Calculated properties

r²SCAN+SOC gives a neutral missing Ag atom (site 1 of 3) in monoclinic Ag₅Al₃ intermetallic [C2/m, #12] (24 atoms per supercell) a density of states within about 0.4 eV of the Fermi level of 0.247 states/eV per atom.
HSE06 hybrid DFT predicts that neutral antisite Pd on the Pt sublattice (site 3 of 5) in tetragonal WPt₁₄Pd intermetallic [P4/mmm, #123] (32 atoms per supercell) has a density of states within about 0.4 eV of the Fermi level of 0.892 states/eV per atom.
r2SCAN meta-GGA predicts that a Li-for-Ag substitution in tetragonal ScPt₂Ag intermetallic [I4/mmm, #139] (1 of 8 replaced) has a density of states within about 0.4 eV of the Fermi level of 0.331 states/eV per atom.
r2SCAN meta-GGA gives a Cu-for-Pt substitution (3-fold site) in triclinic Pt₂Pd₄GeSi₂ [P1, #1] (1 of 6 replaced) a density of states within about 0.4 eV of the Fermi level of 0.176 states/eV per atom.